Computed values

Cs2TeBrF6 (Fm-3m) by DFT-r2SCAN -> ΔEf -2.3 eV/atom
InGa2P3 (I-4m2), -3.6% uniaxial strain along [100] by GW (G₀W₀@PBE) -> calculated minimum direct energy gap 1.780 eV